First-principles data

At the B3PW91 level, Ga$_{5}$InPAs$_{5}$ [No. 6] shows a calculated max. energy gap near E$_{F}$ of 1.545 eV and a calculated E$_{gap}$ (HOMO-LUMO) of 1.545 eV. According to r2SCAN+rVV10, Bi incorporated on the Se sublattice (BiSe) in Mg$_{2}$SeTe [No. 160] (site fraction 1/16) has a calculated max. energy gap near E$_{F}$ of 1.208 eV and a calculated E$_{gap}$ (HOMO-LUMO) of 0.811 eV. At the HISS level, ZrLi$_{2}$K$_{2}$Te$_{4}$ [No. 21] shows a calculated max. energy gap near E$_{F}$ of 2.511 eV and a calculated E$_{gap}$ (HOMO-LUMO) of 2.511 eV. According to r2SCAN+rVV10, Pb incorporated on the Ba sublattice (PbBa) (11-fold site) in Ba$_{2}$PN$_{3}$ [No. 2] (site fraction 1/12) has a calculated max. energy gap near E$_{F}$ of 2.316 eV and a calculated E$_{gap}$ (HOMO-LUMO) of 2.316 eV.